Simulation summary

When a Pb substitutional on Ge (Pb_Ge) in chalcopyrite zinc germanium arsenide (1 in every 10 substituted) is calculated with r2SCAN, the substitution energy is 0.60 eV.
When an As substitutional on Ge (As_Ge) in Si2GeSn (P-3m1, #164) (1 in every 8 substituted) is calculated with PBEsol, the substitution energy is 0.45 eV.